compound; system; method; remark; result
low-cristobalite SiO2(101) with 4.9 NH2 per square nanometre; "etch step (*O)2Si(OH)2 + H2O(g) → (*O)Si(OH)3 + *OH (H2O breaking the Si-O back bond; once the site has reacted with 1 H2O), 1.63 nm² cell"; r2SCAN+rVV10; the surface is metastable, as it has a lower form; "length of the new Si-O bond in the product 1.65 Å; length of the new O-H bond in the product 0.96 Å"
clean InAs(001) β2(2×4); reaction Si2H6(g) → SiH3* + SiH3* (dissociative adsorption) at the two atoms of one dimer (bare As and bare As), the dimer is a top one, 2.96 nm² cell; transition-state theory on rev-vdW-DF2//r2SCAN+rVV10; r2SCAN+rVV10 missed its lab check on barriers; "log10 of the rate of crossing the barrier in s⁻¹ (from the gas at 1 Torr, per free site, 400 °C) -7.3; log10 of the rate of crossing the barrier in s⁻¹ (from the gas at 1 Torr, per free site, 550 °C) -5.5; log10 of the rate of crossing the barrier in s⁻¹ (from the gas at 1 Torr, per free site, 700 °C) -4.2; log10 of the rate constant of crossing the barrier in s⁻¹ (from the adsorbed state, 400 °C) 0.5; log10 of the rate constant of crossing the barrier in s⁻¹ (from the adsorbed state, 550 °C) 2.6; log10 of the rate constant of crossing the barrier in s⁻¹ (from the adsorbed state, 700 °C) 4.1"